zincblende SiC, Be(Si) defect, -2 charge state, 1 × 10²⁰ defects per cm³, at 300 K within the relaxation time approximation, excluding scattering by free carriers / PBEsol (partly with r2SCAN force constants) + T-matrix and Boltzmann transport (remark: the same calculation in r2SCAN missed its lab check on dopants that give free carriers; the defect's scattering is probably a little low; the change in the bonds probably reaches beyond the atoms calculated) / phonon frequency (below which 50% of the heat is carried): 4.5 THz / phonon mean free path (below which 50% of the heat is carried): 760 nm
zincblende GeSi (F4̄3m, No. 216), Ni(Si) defect, ordered crystal model, 1E20/cm3 uncharged defects, 300 K, relaxation-time approx. / r2SCAN + T-matrix and Boltzmann transport (remark: this method missed its lab check; rough, as its electronic state depends on the k-points; the real, disordered material conducts heat much less well) / phonon frequency (below which 50% of the heat is carried): 3.1 THz / phonon mean free path (below which 50% of the heat is carried): 45 nm
ZnInGaO₄ (zinc indium gallium oxide) (R3m, No. 160), Liᵢ defect, modeled as ordered, q = +1 defects at 1E20/cm³, 300 K, single-mode relaxation-time approximation, no phonon scattering by electrons or holes / HSE06 (partly with r2SCAN force constants) + T-matrix and Boltzmann transport (remark: the same calculation in r2SCAN missed its lab check on dopants that give free carriers; the defect's scattering is probably a little low; the real, disordered material conducts heat much less well) / phonon frequency (below which 50% of the heat is carried): 1.6 THz / phonon mean free path (below which 50% of the heat is carried): 230 nm
rocksalt MgO, vacancy on Mg's site, -2 charge state, 1 × 10²⁰ defects per cm³, at 300 K within the relaxation time approximation, excluding scattering by free carriers / HSE06 (partly with r2SCAN force constants) + T-matrix and Boltzmann transport (remark: the same calculation in r2SCAN missed its lab check on dopants that give free carriers; the defect's scattering is probably a little low; the change in the bonds probably reaches beyond the atoms calculated; a lower structure may have been missed; this charge state may not be the stable one) / phonon frequency (below which 50% of the heat is carried): 5.5 THz / phonon mean free path (below which 50% of the heat is carried): 34 nm
sapphire (Al₂O₃), Au(Al) defect, +2 charge state, 1 × 10²⁰ defects per cm³, at 300 K within the relaxation time approximation, excluding scattering by free carriers / PBEsol (partly with r2SCAN force constants) + T-matrix and Boltzmann transport (remark: the same calculation in r2SCAN missed its lab check on dopants that give free carriers; the defect's scattering is probably a little low; may not be converged in the phonon mesh) / phonon frequency (below which 50% of the heat is carried): 4.9 THz / phonon mean free path (below which 50% of the heat is carried): 26 nm
alpha-GaN, Cu(Ga) defect, 1 × 10²⁰ cm⁻³ defects in the -1 charge state, 1 unpaired electron each, at 300 K in the relaxation time approximation, excluding scattering by free carriers / HSE06 (partly with r2SCAN force constants) + T-matrix and Boltzmann transport (remark: the same calculation in r2SCAN missed its lab check on dopants that give free carriers; the defect's scattering is probably a little low; leaves out scattering by the defect's spin or reorientation) / phonon frequency (below which 50% of the heat is carried): 4.6 THz / phonon mean free path (below which 50% of the heat is carried): 100 nm
diamond (C), Bi(C) defect, +1 charge state, 1 × 10²⁰ defects per cm³, at 300 K within the relaxation time approximation, excluding scattering by free carriers / r2SCAN + T-matrix and Boltzmann transport (remark: this method missed its lab check on dopants that give free carriers) / phonon frequency (below which 50% of the heat is carried): 14 THz / phonon mean free path (below which 50% of the heat is carried): 110 nm
cubic InP (F4̄3m, No. 216), Gd(In) defect, 1e20 neutral defects per cm³ at 300 K, in the relaxation time approximation / PBEsol (partly with r2SCAN force constants) + T-matrix and Boltzmann transport (remark: the same calculation in r2SCAN missed its lab check) / phonon frequency (below which 50% of the heat is carried): 1.1 THz / phonon mean free path (below which 50% of the heat is carried): 190 nm
wurtzite AlN, Fe(Al) defect, RTA at 300 K, 1×10^20 uncharged defects per cm³, each with 5 unpaired electrons / PBEsol (partly with r2SCAN force constants) + T-matrix and Boltzmann transport (remark: the same calculation in r2SCAN missed its lab check; leaves out scattering by the defect's spin or reorientation) / phonon frequency (below which 50% of the heat is carried): 3.5 THz / phonon mean free path (below which 50% of the heat is carried): 450 nm